Compound	Symmetry	Case	Functional	Remark	ΔE_f [eV atom⁻¹]	measured
SrAg2Sn2	I4/mmm	-	PET-OMAD-S (machine-learned potential)	-	-0.4	-
NiPtZr2Si4	Pm	-	GGA-PBEsol	-	-0.7	-
Nb2S3Se	Pm	-	vdW-DF2	-	-1.2	-
Al4YInN6	P3m1	-	GGA-PBEsol	-	-1.1	-
NbV2TiO8	Cmmm	-	GGA-PBEsol	doubtful: it includes the strain energy of another functional's geometry	-2.8	-
Zr2PtNi	P4/mmm	-	RPBE	-	-0.6	-
MoWN2	P63/mmc	-	GGA-PBEsol	-	-0.5	-
Pr2Cr3Fe12Sn2	R-3m	-	GGA-PBE	-	0.2	-
NiMgS2	Fd-3m	-	PET-OMat-S (machine-learned potential)	-	-0.7	-
MoWB2	I-4m2	-	MACE-MPA-0 (machine-learned potential)	-	-0.4	-
L10 MnGa	P4/mmm	-	r²SCAN	doubtful: it includes the strain energy of another functional's geometry	-0.2	-
Mo2NbGeSi5	Cm	-	DFT-LDA	doubtful: it includes the strain energy of another functional's geometry	-0.5	-
In3GaO6	R3	-	DFT-LDA	doubtful: it includes the strain energy of another functional's geometry	-1.9	-
VTaN2	P3m1	-	r2SCAN+rVV10	doubtful: it includes the strain energy of another functional's geometry	-1.2	-
GaCuTe2	P4/mmm	-	r²SCAN	-	-0.1	GaCuTe2 (I-42d): formation enthalpy -168.2 kJ/mol, or -0.4358 eV/atom
Zr2LaNaO6	P4/mmm	-	revPBE	doubtful: it includes the strain energy of another functional's geometry	-3.0	-
Pb5Sn2Si	P3m1	-	PET-MAD-S 1.6 (machine-learned potential)	-	0.2	-
Sn3GeO8	R-3	-	r²SCAN	doubtful: it includes the strain energy of another functional's geometry	-1.7	-
AlIn2GaAs2P2	Pmm2	-	DFT-LDA	-	-0.3	-
W3ZrSi4	Pmm2	-	GGA-PBE	-	-0.1	-
Al3MnTm	Pnma	-	GGA-PBE	-	-0.3	-
ScNbSb2Cl2	P-6m2	-	GGA-PBE	doubtful: it includes the strain energy of another functional's geometry	-0.6	-
Nb2VHfSi8	Imm2	-	r²SCAN	doubtful: it includes the strain energy of another functional's geometry	-0.4	-
ZrSiO4	Pmma	-	SevenNet-0 (machine-learned potential)	-	-2.9	ZrSiO4 (phase not stated): formation enthalpy -2033.4 kJ/mol (298 K)
HfZnNa2O4	C2/m	-	DFT-LDA	doubtful: it includes the strain energy of another functional's geometry	-2.6	-
Zr2VRu3Si3	Amm2	-	GGA-PBEsol	-	-0.8	-
NbCd3	Pm-3m	-	MACE-MPA-0 (machine-learned potential)	-	0.2	-
GaSr3N3	P63/m	-	GGA-PBE	doubtful: it includes the strain energy of another functional's geometry	-0.9	-
Pb3Hf2NbO9	P4/mmm	-	GGA-PBE	-	-2.4	-
SnGe3Te4	R3m	-	DFT-LDA	doubtful: it includes the strain energy of another functional's geometry	-0.1	-
As2Se3	-	two-dimensional crystal	PBE+D3	doubtful: it includes the strain energy of another functional's geometry	0.1	-
Sn2Ge3Se3Te2	R3m	-	PET-OMAD-S (machine-learned potential)	-	-0.3	-